First-principles data

According to r2SCAN+rVV10, the reaction AlCl3 → AlCl2* + Cl* (dissociative adsorption) on bare monoclinic HfO₂(-111) (simulation box cross-sectional area: 1.31 nm2) (remark: the saddle covers only a later part of the step; charges from the smooth valence density) has a net charge on the reacting O atom from Bader analysis of the transition state of -1.47 e, a net charge on the reacting Hf atom from Bader analysis of the transition state of 2.65 e, a net charge on the reacting Al atom from Bader analysis of the transition state of 2.44 e and a net charge on the reacting Cl atom from Bader analysis of the transition state of -0.71 e. According to LAK with a full core hole on r2SCAN geometries, an O atom (neighbours Ga at 1.86 Å (which has 4 O), In at 2.25 Å (5 O), In at 2.35 Å (6 O), In at 2.41 Å (6 O); 2.4 Å from the defect) at an O vacancy (charge 0; the missing O was bonded to 1 In and 2 Ga; nearest metals Ga at 1.7 Å, Ga at 2.0 Å, In at 2.4 Å, In at 2.9 Å and Ga at 3.7 Å) in a-InGaO (In:Ga = 2:1) (remark: such values missed their lab check; a learned potential made the glass; it may ionize in a larger cell) has a shift in the O K-edge absorption threshold with respect to the same atom without the defect of -0.48 eV and a defect-induced shift of the same atom's O K-edge absorption centroid of -0.21 eV. At the r2SCAN+rVV10 + spin-orbit coupling level, an adatom of Ni on free-standing monolayer GaTe (remark: the same atoms are lower as another defect; such values missed their lab check) shows a transition level ε(1+/0) measured from the VBM of 0.02 eV, a transition level ε(1+/0) measured down from the CBM of 1.70 eV, a (+1/0) transition level referenced to vacuum of -5.39 eV, a transition level ε(0/1−) measured from the VBM of 1.88 eV, a transition level ε(0/1−) measured down from the CBM of -0.17 eV and a (0/-1) transition level referenced to vacuum of -3.53 eV. At the r2SCAN+rVV10 level, the ligand transfer F* + SiF3Cl → Cl* + SiF4, which hands Cl to a top Ga atom (originally bonded to 3 F and 2 O) on fluorinated β-Ga2O3(010), with 11.6 F per nm² (1.37 nm² cell) (remark: not checked against measurements; the surface is metastable, as it has a lower form) shows an energy of the most stable bound state found, relative to the separated reactants of -1.69 eV. At the HISS level, carbon substituted for silicon near the interface of SiO₂ with the (1-100) face of 4H-SiC (5.8 Å into the amorphous SiO2 from interface 1, at a site bonded to 4 O, Fermi level at the VBM of 4H-SiC, against graphite and Si) (remark: one site in one model; includes a wider rearrangement of the stack; not converged with the cell's size; not checked against measurements) shows a defect formation energy E_f for q = 0 of 8.00 eV. At the r2SCAN-D4//ωB97X-D3(BJ) level, the gas-phase protolysis Mo(CH2CHCH2)Cp(CO)2 + CH3CH(CH3)OH → Mo(CH3CH(CH3)O)Cp(CO)2 + CH3CHCH2 (remark: the same calculation in ωB97M-V missed its lab check on transition metals' reaction enthalpies) shows a molar reaction enthalpy ΔrH at T = 298 K of 33.9 kJ mol⁻¹. According to r2SCAN-D4/SMD//B3LYP-D4, Sc–O bond cleavage in ScCl₂(H₂O)-OSc(OH)₂(H₂O) (a cluster model of Sc₂O₃) by H₂O₂ in aqueous solution with the reagent's O–O bond left intact (3 additional explicit waters, etchant concentration 1 mol/L, via initial coordination of the entering group to the metal) (remark: this method missed its lab check; the change with temperature is unreliable; the metal has fewer neighbors than in many solids, so may react far more easily than its film; the metal may hold too few waters; ωB97M-V's barriers on metals are below measured ones; forms with a further bridge, which can be much lower, were left out) has a log10 of the Eyring rate constant per bond (s⁻¹) at 80 °C and 1 M etchant of 6.2. According to r2SCAN molecular dynamics, the recoil ejection of Cl from the surface of initially clean NiAl(110) with 4.3 Cl atoms added per nm² (kick along the outward normal to the Cl atom, which has 1 Cl-Ni and 1 Cl-Al bonds to the surface and is outermost, 0.92 nm² cell at 0 K) (remark: not checked against measurements) has an outward kinetic energy of the emitted chlorine atom far from the surface, estimated for a recoil of 4.006 eV of 0.18 eV and an outward kinetic energy of the emitted chlorine atom far from the surface, estimated for a recoil of 5.13 eV of 1.39 eV. At the PBE0-D3(BJ)//ωB97X-D3(BJ) level, the gas-phase dissociation BMe2(Me-amd) → BMe2 + Me-amd (Me-amd: N,N'-dimethylacetamidinato) (remark: not checked against measurements) shows a D_0 of 5.02 eV. According to DD-PBE0 on HSE06 geometries, In-site Cr (Cr_In) in bixbyite indium(III) oxide [#206] (charge +2, spin 1/2, on the In site with 6 O at a mean 2.19 Å, about C2 symmetry, nucleus: In with 6 O at 2.16 to 2.33 Å, 3.73 Å from the atom with the most spin, mean of 2 alike) has a CQ(¹¹⁵In) of 181 MHz and an atomic spin population (Voronoi partitioning) of 0.001 electrons. According to optB88-vdW//rev-vdW-DF2, HCO on Br/Mo(110) at an Br precoverage of 6.2 atoms/nm² (slab area 1.12 × 10⁻¹⁴ cm² per cell) (remark: the same calculation in rev-vdW-DF2 missed its lab check on clean surfaces) has an E_f [CH₄(g)/H₂O(g)/H₂(g) reference] of 0.53 eV and an adsorption energy relative to that on the clean surface (positive = destabilized) of 0.38 eV. According to HSE06-D3(BJ)//r2SCAN+rVV10, the reaction O-Si(SiCl3)Cl2* + H2O → O-SiCl2(OH)* + SiHCl3 (co-reactant's ligand exchange; following O-H* + Si2Cl6 → O-Si(SiCl3)Cl2* + HCl; the grafted Si is bonded to one O of the surface; SiCl3 = trichlorosilyl) on α-cristobalite SiO₂(101) surface with 4.9 single silanol groups/nm² (simulation box cross-sectional area: 1.63 nm2) (remark: not checked against measurements; other bonds change too) has an overall reaction energy ΔE (isolated reactants → isolated products) of -0.67 eV, an energy of the adsorbed products relative to the separated reactants, prior to desorption of -1.26 eV and a desorption energy of the gas-phase product of 0.59 eV. According to rev-vdW-DF2, an ordered monolayer of the phosphonic acid C11H26NO3P (R-PO(OH)2 → RPO3H* + ½ H2, R = 11-aminoundecyl) on pristine Pt(111) (areal density 3.75 nm⁻², 1-molecule supercell) (remark: this kind of calculation missed its lab check) has an adlayer thickness from the outermost atom of the uncoated surface to that of the adsorbates, disregarding hydrogen of 12.7 Å. At the HISS level, interstitial Pt in diamond cubic Si [Fd-3m] (net spin 1 μB at charge +1 and 0 μB at charge 0) (remark: this method missed its lab check) shows a transition level ε(1+/0) measured from the VBM of 0.16 eV and a transition level ε(1+/0) measured down from the CBM of 1.26 eV. According to DFT (r2SCAN), La on Hf's site next to Ti on Hf's site in HfSiO4 [I41/amd] (in its lowest form at each charge) (remark: the supercell may bias an open shell's anisotropy; not checked against measurements) has a biaxial strain coefficient of the formation energy, (001) plane, tensile strain positive, charge state q = 0 of -188 meV/%, a strain derivative of the defect formation energy for uniaxial stress along [100] (tensile strain positive), charge state 0, minimum over defect orientations of -110 meV/% and a dE_f/dε for uniaxial stress ∥ [100] (ε > 0 in tension, q = 0, max. over orientations) of -68 meV/%. At the HSE06 on r2SCAN geometries level, an O atom (bonded to 3 Ga; 3.54 Å from the defect) at an O vacancy (charge +2; the missing O was bonded to 2 Ga and 1 Zn; nearest metals Zn at 2.1 Å, Ga at 2.1 Å, Ga at 2.5 Å, Ga at 3.1 Å and Ga at 3.7 Å) in a-GaZnO (Ga:Zn = 1:1) (remark: such values missed their lab check; a learned potential made the glass; includes a lasting rearrangement of the glass) shows a ¹⁷O quadrupolar coupling constant C_Q of 4.44 MHz. At the ωB97X-D3(BJ) level, the gas-phase oxygen transfer NbHCp2 + N2O → NbH(O)Cp2 + N2 shows a reaction entropy ΔSr (298 K, 1 bar) of -4.1 J/(mol K) and a reaction zero-point energy change ΔE_ZPE of -1.5 kJ mol⁻¹. According to r2SCAN on r2SCAN+rVV10 geometries, one H2O molecule in MgSiO₃ glass (at one cell's bottleneck, in a ring of 2 Mg, 5 Si and 7 O atoms, centred 1.65 Å from the nearest atom of the undisturbed glass, closest contact H to O 1.65 Å) (remark: not checked against measurements; a learned potential made the glass; for the intact gas, which may also react with the glass; a lower path may be missing) has a percolation barrier for permeation through the glass, measured from the free gas of 0.76 eV and an ETS − E_min for diffusion (TS: highest point of the easiest path through the glass, min: lowest-energy site) of 1.99 eV. At the BEEF-vdW on rev-vdW-DF2 geometries level, an ordered monolayer of the phosphonic acid C7H9O3P (R-PO(OH)2 → RPO3H* + ½ H2, R = benzyl) on pristine Ta(110) (areal density 3.72 nm⁻², 2-molecule supercell) (remark: not checked against measurements) shows a per-molecule reaction energy ΔEr (from the uncoated surface and gaseous reactant, ΔEr < 0 favorable) of -2.96 eV and a WF of the uncoated surface of 5.00 eV. At the B3LYP-D4/C-PCM level, the hydrolytic transition state of the Ge-Si bond of cluster GeH₂(SiH₃)-SiH₃ (SiGe model) in water (1 further explicit water, in pure water, direct path with no adduct; at this point: Ge-O forms, Ge-Si breaks and H transfer) shows an internuclear distance of the scissile Ge–Si bond to the leaving group of 3.066 Å, a magnitude of the imaginary frequency ν‡ of 179 cm^-1, a forming Ge–O bond distance of 2.007 Å and an angle between the incoming and leaving groups at the reaction center of 76 degrees. According to LAK on r2SCAN geometries, a Ga atom (neighbours O at 1.82, 1.88 and 1.88 Å; nearest metal Zn at 2.74 Å; 1.73 Å from the defect) with the most spin in its sphere at an O vacancy holding one H (charge 0; as H on metal; the missing O was bonded to 1 Ga and 2 Zn; nearest metals Zn at 1.2 Å, Ga at 1.7 Å, Zn at 2.5 Å, Zn at 3.3 Å and Ga at 3.4 Å) in a-GaZnO (Ga:Zn = 1:2) (remark: a learned potential made the glass; it may ionize in a larger cell; this form is never the stable one in HSE06) has a site-projected s spin magnetisation (PAW sphere) of 0.100 electrons, a p-electron spin moment of the atom within its PAW sphere of 0.097 electrons and a d-orbital spin population in the atom's PAW sphere of 0.002 electrons. At the r2SCAN + harmonic transition-state theory level, diffusion of interstitial O in molybdenum phosphide (MoP) [#187] (fastest diffusion direction, nearly isotropic, p(O₂) = 1 bar, assuming a dilute solution and no compound formation) (remark: not checked against measurements) shows a log10 permeability in atoms/(m·s) at 100 °C of -17.1, a log10 permeability in atoms/(m·s) at 400 °C of -1.3 and a log10 permeability in atoms/(m·s) at 800 °C of 6.1. At the HISS level, Hf_Ga near the a-Al₂O₃/a-InGa₃Zn₂O₈ interface (z = 0.2 Å into a-InGa₃Zn₂O₈ (z = 0 at interface 1), bonding neighbors: 4 O) (remark: one site in one model; shallow levels aren't counted) shows a stable charge state across the a-InGa₃Zn₂O₈ band gap of 1 e. At the DFT (r2SCAN) level, diffusion of interstitial Br in pentatitanium trisilicide (Ti₅Si₃) [#193] (highest-lying saddle configuration for diffusion in 3D, bromine neighboured by 2 Si and 6 Ti, host silicon dislodged from lattice sites) shows a closest Br-Si contact of 2.32 Å, a closest Br-Ti contact of 2.35 Å and a distance from Br to the nearest ideal Si lattice site (vacant) of 1.05 Å.